DFT results

HSE06 run on Nb5Si3 (I4/mcm), at 4 GPa finished: density of states N(E) averaged over approximately EF ± 0.4 eV = 0.321 states/eV per atom
HSE06 run on PbPt6Ta (Amm2, #38), -1% biaxial strain in the (100) plane finished: density of states N(E) averaged over approximately EF ± 0.4 eV = 0.367 states/eV per atom
r2SCAN+SOC run on MgPdGa (P21/c) finished: density of states N(E) averaged over approximately EF ± 0.4 eV = 0.268 states/eV per atom
PBEsol run on RuWMoO8 (Cm), +0.75% biaxial strain in the (100) plane finished: density of states N(E) averaged over approximately EF ± 0.4 eV = 0.247 states/eV per atom, strain energy Es = 1.958 meV/atom, mean in-plane normal stress in the tension-positive convention = 3.512 GPa
r2SCAN+SOC run on Cd4Rh2Mn (P4/mmm, #123) finished: density of states N(E) averaged over approximately EF ± 0.4 eV = 0.467 states/eV per atom, largest atomic spin magnetic moment = 4.118 μB, largest absolute orbital contribution to an atom's magnetic moment = 0.010 μB
LDA run on GaFeMnW (P-42m, #111) finished: density of states N(E) averaged over approximately EF ± 0.4 eV = 0.610 states/eV per atom
HSE06 run on In2Pt12ZrHf (I4/mmm, #139), +4.5% biaxial strain in the (110) plane, other dimensions held finished: density of states N(E) averaged over approximately EF ± 0.4 eV = 0.417 states/eV per atom, strain energy Es = 84.61 meV/atom, mean in-plane normal stress in the tension-positive convention = 16.49 GPa
OFR2 run on 5H-CrBaO3, on the lattice of BaVO3 finished: density of states N(E) averaged over approximately EF ± 0.4 eV = 0.464 states/eV per atom, spin polarisation near the Fermi level = 98.90 %, largest atomic spin magnetic moment = 2.143 μB
PBEsol run on Cu3NiCo (Cm, #8) finished: density of states N(E) averaged over approximately EF ± 0.4 eV = 0.704 states/eV per atom, spin polarisation near the Fermi level = -47.78 %, largest atomic spin magnetic moment = 1.639 μB, energy relative to the I4mm ordering = 0.698 meV/atom
WC run on Nb3Al4C6 (R-3m, #166) finished: density of states N(E) averaged over approximately EF ± 0.4 eV = 0.255 states/eV per atom
r2SCAN run on Fe2OTeCl2 (Pmmn), at 1 GPa finished: density of states N(E) averaged over approximately EF ± 0.4 eV = 0.424 states/eV per atom, spin polarisation near the Fermi level = -10.76 %, largest atomic spin magnetic moment = 3.544 μB
r2SCAN run on Mg2Cu3ZnO6 (Pm) (remark: doubtful: a missing or small moment may come from starting with too little spin, or none) finished: density of states N(E) averaged over approximately EF ± 0.4 eV = 0.269 states/eV per atom
SCAN run on Pd3Te8 (R-3, #148), at 8 GPa finished: density of states N(E) averaged over approximately EF ± 0.4 eV = 0.453 states/eV per atom
rev-vdW-DF2 run on VSSe (Cm, #8), spins ferromagnetic finished: density of states N(E) averaged over approximately EF ± 0.4 eV = 0.547 states/eV per atom, spin polarisation near the Fermi level = -17.31 %, largest atomic spin magnetic moment = 0.766 μB
r2SCAN run on PtPdNb2Ge2 (Pmc21, #26) finished: density of states N(E) averaged over approximately EF ± 0.4 eV = 0.567 states/eV per atom
TM run on MgFeCu2N (P4/mmm) finished: density of states N(E) averaged over approximately EF ± 0.4 eV = 0.506 states/eV per atom, largest atomic spin magnetic moment = 1.821 μB